Computed values

We ran PET-OMAD-S (machine-learned potential) on MoCuAl (I4mm) and found that its lowest optical phonon at the zone centre (negative if imaginary) is 140.7 cm⁻¹. We ran OFR2 on ordered Na0.5Li2.5H2At (No. 21) and found that its volume is 15.3 Å³/atom. When ordered K0.5Li0.5CuBr2 (No. 23) is calculated with DFT-PBEsol, the lowest optical phonon at the zone centre (negative if imaginary) is 28.67 cm⁻¹. We ran PET-MAD-S 1.6 (machine-learned potential) on Ga1 P1 Ta1 (No. 129) (with the lattice vectors of TaSiP) (remark: without LO-TO splitting) and found that its highest zone-center phonon frequency is 336 cm-1. We ran HSE06+D3(BJ) on ordered Zr1.5Ti1.5Te2 (No. 38) and found that its density of states within about 0.4 eV of the Fermi level is 0.439 states/eV per atom, its shear modulus (Hill average) is 60.85 GPa, its Young's modulus (Hill average) is 144.3 GPa, its highest zone-centre vibration of the computed cell is 274.6 cm⁻¹ and its Poisson's ratio (Hill average) is 0.186. We ran PBEsol+DMFT on Co2 Ge2 Si1 (No. 164) and found that its largest lasting moment of a d shell in the paramagnet is 0.085 μB, its largest instantaneous moment of a d shell is 1.323 μB and its mass enhancement of the quasiparticles is 1.211. We ran MACE-MPA-0 (machine-learned potential) on ordered Mg2In0.5Ga0.5PN4 (No. 6) and found that its bulk modulus is 141 GPa. We ran DFT-PBEsol on Co3 Cu1 (No. 139) and found that its volume is 10.6 Å³/atom. We ran DFT-PBEsol on Cd1 Sb2 Sr2 (No. 36) (+1% [001] uniaxial strain) and found that its calculated band gap is 0.62 eV. We ran optB86b-vdW on Ga1 Sb1 Sn1 (No. 164) and found that its volume is 31.8 Å³/atom. When Al2 V1 Zr1 (No. 123) is calculated with DFT-PBEsol, the elastic constant C33 is 159.5 GPa, the elastic constant C44 is 117.7 GPa, the Drude plasma energy (mean over directions) is 4.678 eV, the Drude plasma energy (in the basal plane) is 4.613 eV, the Drude plasma energy (along c) is 4.805 eV and the resistivity times mean free path, ρλ (mean over directions) is 11.03 10⁻¹⁶ Ω m². When Mg1 Pd1 Zn1 (No. 38) is calculated with PET-MAD-S 1.6 (machine-learned potential), the lowest optical phonon at the zone centre (negative if imaginary) is 86.49 cm⁻¹. We ran AM05 on BaSrO2 (P4/mmm) (remark: doubtful: it includes the strain energy of another functional's geometry) and found that its energy of mixing from BaO and SrO in the Fm-3m structure is 42.16 meV/atom. We ran DFT-PBEsol on ordered Mg0.5Zn0.5Sc (No. 225) and found that its lowest optical phonon at the zone centre (negative if imaginary) is 128.9 cm⁻¹, its electron-phonon coupling constant λ is 0.282 and its electrons' mean free path at 300 K is 3.568 nm. We ran mBEEF on RbScGeCl6 (P312) and found that its formation energy is -1.90 eV/atom. We ran DFT-PBEsol on Al2 Cu1 Ni1 Ru2 Ti2 (No. 115) and found that its phonon-limited resistivity at 300 K is 22.5 μΩ cm. When B1 C1 Rb1 (No. 194) is calculated with DFT (LDA), the volume is 12.3 Å³/atom. We ran DFT-PBEsol on Bi1 Br3 Cl3 Cs1 Hg1 (No. 1) (remark: doubtful: it relaxed to a cell whose proportions differ from the given one's by over 8%) and found that its elastic Debye temperature is 87.56 K and its hole mass (harmonic mean over directions) is 4.498 m_e. When B3 N2 P1 (No. 119) (biaxially strained by +1.5% in the (110) plane, cell otherwise fixed) is calculated with DFT (r2SCAN), the energy relative to the unstrained cell is 7.051 meV/atom and the mean in-plane stress, positive in tension is 10.05 GPa. When VRu3B (Pm-3m) is calculated with SevenNet-0 (machine-learned potential), the bulk modulus is 216 GPa. When Ag2 Mg1 Sn1 (No. 123) is calculated with DFT (r2SCAN), the bulk modulus is 76 GPa. When AgSn (Amm2) is calculated with PBEsol+D3(BJ), the density of states within about 0.2 eV of the Fermi level is 0.337 states/eV per atom. When Rh2Ni3 (Immm) (-1% biaxial strain in the (100) plane) is calculated with SevenNet-l3i5 (machine-learned potential), the lowest optical phonon at the zone centre (negative if imaginary) is 92.21 cm⁻¹. When Zr3Ti3Si2P (P-62m) is calculated with DFT (r2SCAN), the formation energy is -1.02 eV/atom. When Cu3 O8 V2 (No. 2) is calculated with hybrid DFT (HSE06), the largest spin moment on one atom is 0.761 μB. We ran r2SCAN+D3(BJ) on P1 S4 Sc1 (No. 2) and found that its volume is 21.8 Å³/atom. In experiments on SrZrO3 (Pnma), the formation enthalpy is -1778.2 kJ/mol (298 K). We ran r2SCAN+D3(BJ) on SrZrO3 (R-3c) and found that its formation energy is -3.64 eV/atom. We ran DFT (r2SCAN) on Ag2 Fr1 Rb1 Te2 (No. 164) (1.5 GPa) and found that its volume is 34.8 Å³/atom. We ran DFT (LDA) on TaZr2 (P6/mmm) and found that its bulk modulus is 138 GPa. When Pb3SnS4 (R-3m) (at 2 GPa) is calculated with DFT (r2SCAN), the change in volume is -3.200 %. We ran DFT-PBEsol on thortveitite (Sc2Si2O7) (C2/m) (-1.2% biaxial strain in the (001) plane) and found that its energy relative to the unstrained cell is 2.463 meV/atom and its mean in-plane stress, positive in tension is -2.896 GPa. When Zr4SeS (P-6m2) is calculated with DFT-PBEsol, the phonon-limited resistivity at 300 K is 85.1 μΩ cm.